Crystal & Case & Method & Mean Bader charge of Ga [e] & Mean Bader charge of In [e] & Mean Bader charge of Sc [e] & Mean Bader charge of N [e] \\
\hline
wurtzite Ga0.75Sc0.25N with In on 12.5% of the cation sites & stress-free, one quasi-random Ga30Sc12In6N48 cell & r2SCAN+rVV10 & 1.65 & 1.55 & 1.90 & -1.70 \\